Computed values

Within rev-vdW-DF2, the (11-20) facet of V4SnC2Se (P-6m2, no. 187) (film thickness 7.7 Å) (remark: doubtful: it includes the strain energy of another functional's geometry) is found to have an E_surf of 2.09 J m⁻². Within r2SCAN+SOC, the (110) facet of MgHf2Ir3 (P4/mmm, no. 123) (film thickness 8.9 Å) (remark: doubtful: it includes the strain energy of another functional's geometry) is found to have an E_surf of 1.96 J m⁻². The (100) facet of MgLaZnIn2 (I-4m2, no. 119) (film thickness 4.5 Å) was studied in HSE06 hybrid DFT (remark: doubtful: it includes the strain energy of another functional's geometry), where its E_surf equals 0.91 J m⁻². Within HISS, the (10-10) facet of Mg3RhCu2In3 (P-62m, no. 189) (film thickness 19.7 Å) (remark: doubtful: it includes the strain energy of another functional's geometry) is found to have an E_surf of 0.87 J m⁻². The (001) surface of CuPtBiS3 (P212121) (12.5 Å film) was studied in vdW-DF2 (remark: doubtful: it includes the strain energy of another functional's geometry), where its E_surf equals 0.32 J m⁻². Within DFT (PBEsol), the (010) surface of In2SnBr2I2 (C2/m) (10.8 Å film) is found to have an E_surf of 0.22 J m⁻². Within HSE06 hybrid DFT, the (100) facet of FeCo3Pd3 (Imm2, no. 44) (film thickness 4.0 Å) (remark: doubtful: it includes the strain energy of another functional's geometry) is found to have an E_surf of 1.67 J m⁻². Within TM, the (010) facet of Sr5SnSe6 (C2/m, no. 12) (film thickness 19.6 Å) (remark: doubtful: it includes the strain energy of another functional's geometry) is found to have an E_surf of 0.80 J m⁻². Within rigid-ion Morse (force field), the (311) facet of α-Li2O (film thickness 5.5 Å) is found to have an E_surf of 1.42 J m⁻². Within HSE06 hybrid DFT, the (100) surface of beta-BiFeO3 (Pnma) (11.1 Å film) (remark: not the ground state) is found to have an E_surf of 0.64 J m⁻². Within PET-OMat-S (machine-learned potential), the (100) facet of In2Ga2AlN5 (C2, no. 5) (film thickness 3.7 Å) is found to have an E_surf of 1.99 J m⁻². Within WC, the (001) facet of Y2Al (Pnma, no. 62) (film thickness 18.7 Å) (remark: doubtful: it includes the strain energy of another functional's geometry) is found to have an E_surf of 1.35 J m⁻². The (010) facet of Lu2S2Te (Immm, no. 71) (film thickness 7.8 Å) was studied in DFT-LDA (remark: doubtful: it includes the strain energy of another functional's geometry), where its E_surf equals 0.57 J m⁻². The (110) facet of Mg5Pd4Sn (P4/mmm, no. 123) (film thickness 6.6 Å) was studied in SevenNet-l3i5 (machine-learned potential), where its E_surf equals 0.80 J m⁻². The (001) surface of HfTaGe (I4/mmm) (14.6 Å film) was studied in r2SCAN meta-GGA, where its E_surf equals 1.87 J m⁻². The (10-11) facet of MgRh2Bi4 (R-3m, no. 166) (film thickness 11.6 Å) was studied in HISS (remark: doubtful: it includes the strain energy of another functional's geometry), where its E_surf equals 0.75 J m⁻². The (110) facet of Hf5NbFe4 (P4/mmm, no. 123) (film thickness 6.6 Å) was studied in HSE06 hybrid DFT (remark: doubtful: it includes the strain energy of another functional's geometry), where its E_surf equals 1.67 J m⁻². The (110) facet of Zr3TiMo2N6 (C2/m, no. 12) (film thickness 8.9 Å) was studied in HSE03 (remark: doubtful: it includes the strain energy of another functional's geometry), where its E_surf equals 1.37 J m⁻². Within DFT (PBEsol), the (100) facet of SrZn2Al5 (Immm, no. 71) (film thickness 10.4 Å) is found to have an E_surf of 0.84 J m⁻². The (100) facet of CaScPt2Al (I-4m2, no. 119) (film thickness 8.3 Å) was studied in r2SCAN+SOC, where its E_surf equals 1.22 J m⁻². Within SOGGA, the (10-10) facet of ScAuIn (P63/mmc, no. 194) (film thickness 8.3 Å) (remark: doubtful: it includes the strain energy of another functional's geometry) is found to have an E_surf of 1.47 J m⁻². The (100) surface of Ni3Cu2Al5 (Cmmm) (6.1 Å film) was studied in EAM (force field), where its E_surf equals 1.23 J m⁻². The (010) facet of Au2Ag3 (Fdd2, no. 43) (film thickness 10.5 Å) was studied in r2SCAN+SOC (remark: doubtful: it includes the strain energy of another functional's geometry), where its E_surf equals 0.94 J m⁻². Within r2SCAN meta-GGA, the (100) facet of MnAlGe (Pnma, no. 62) (film thickness 6.2 Å) (remark: doubtful: a missing or small moment may come from starting with too little spin, or none) is found to have an E_surf of 2.41 J m⁻². Within r2SCAN+SOC, the (010) facet of Tl2PdClBr3 (Amm2, no. 38) (film thickness 20.2 Å) (remark: doubtful: it includes the strain energy of another functional's geometry) is found to have an E_surf of 0.17 J m⁻². The (010) surface of BaWN3 (C2/m) (5.8 Å film) was studied in MACE-MPA-0+D3(BJ) (machine-learned potential), where its E_surf equals 0.97 J m⁻². Within WC, the (0001) facet of Au2CuZn4 (R-3m, no. 166) (film thickness 13.6 Å) (remark: doubtful: it includes the strain energy of another functional's geometry) is found to have an E_surf of 0.90 J m⁻². The (11-20) facet of Pt2Pd7 (P-31m, no. 162) (film thickness 4.8 Å) was studied in HSE06 hybrid DFT (remark: doubtful: it includes the strain energy of another functional's geometry), where its E_surf equals 1.61 J m⁻². The (100) facet of SrScIn (P4/nmm, no. 129) (film thickness 9.8 Å) was studied in r2SCAN+SOC, where its E_surf equals 0.91 J m⁻². Within PET-MAD-S 1.6 (machine-learned potential), the (11-20) facet of Ti2CSb (P63/mmc, no. 194) (film thickness 8.0 Å) is found to have an E_surf of 1.87 J m⁻². The (11-20) facet of UBi2O6 (P-3m1, no. 164) (film thickness 5.8 Å) was studied in DFT (PBEsol), where its E_surf equals 0.62 J m⁻². Within PET-OMat-S (machine-learned potential), the (110) facet of Si2CGe (Fmm2, no. 42) (film thickness 8.1 Å) is found to have an E_surf of 1.05 J m⁻².